{"compound": "Cs2VOF4·H2O", "space_group": "C2/c", "method": "r²SCAN+U", "net magnetic moment μ [μ_B/atom]": 0.09}
{"compound": "MgCeTlCl6", "space_group": "P-31c", "method": "r²SCAN+U", "net magnetic moment μ [μ_B/atom]": 0.11}
{"compound": "Li4CuTeO6", "space_group": "C2", "method": "r2SCAN", "net magnetic moment μ [μ_B/atom]": 0.00}
{"compound": "NpLi8Se6", "space_group": "R-3", "method": "r2SCAN", "net magnetic moment μ [μ_B/atom]": 0.00}
{"compound": "CoF2", "space_group": "Fm-3m", "method": "r²SCAN+U", "net magnetic moment μ [μ_B/atom]": 0.00}
{"compound": "C10H6Cu3N16O4", "space_group": "P21/c", "method": "r²SCAN+rVV10", "net magnetic moment μ [μ_B/atom]": 0.00}
{"compound": "RhMnLi4O6", "space_group": "C2", "method": "r²SCAN+U", "net magnetic moment μ [μ_B/atom]": 0.00}
{"compound": "IrMnSrGe2", "space_group": "I-4m2", "method": "r2SCAN", "net magnetic moment μ [μ_B/atom]": 0.00}
{"compound": "Zn5Fe", "space_group": "Cm", "method": "r2SCAN", "net magnetic moment μ [μ_B/atom]": 0.39}
{"compound": "Cs3CuCd2Cl9", "space_group": "P-3m1", "method": "r²SCAN+rVV10", "net magnetic moment μ [μ_B/atom]": 0.07}
{"compound": "Ti3CrCo2", "space_group": "P4/mmm", "method": "r2SCAN", "net magnetic moment μ [μ_B/atom]": 0.03}
{"compound": "NiLiNaH4", "space_group": "I4mm", "method": "r2SCAN", "net magnetic moment μ [μ_B/atom]": 0.00}